First-principles data

At the DFT-HSE06 level, hexagonal NiNd2Sb2 in #186 (remark: 4f levels left out) shows a calculated energy gap of 0.00 eV.
At the DFT-r2SCAN level, the (110) surface of MnCo8 in I4/mmm shows a surface formation energy of 2.33 J/m².
At the spin-polarised G₀W₀@r2SCAN+U (with r2SCAN+U's spin-orbit coupling added) level, monoclinic VZnO3 in #15 (start: r²SCAN+U) shows a separation between the conduction band edge and the lowest unoccupied d state (G0W0+SOC, r2SCAN+U starting point) of 0.00 eV.
At the r2SCAN+rVV10 level, CuAsTe in Pnma shows a bulk modulus B of 63 GPa.
At the r2SCAN+U level, monoclinic FeZnSi2O6 in #15 shows a mean atomic volume of 11.3 Å³/atom.
At the DFT-r2SCAN level, orthorhombic InPd2Ba in #62 shows a ΔEf of -0.66 eV/atom.
According to DFT-r2SCAN, the (11-23) surface plane of rhombohedral Si2BP in #160 has a surface formation energy of 0.96 J/m².
At the r2SCAN+rVV10 level, the (33-1) surface plane of monoclinic Al2InSb3 in #9 shows a surface formation energy of 0.69 J/m².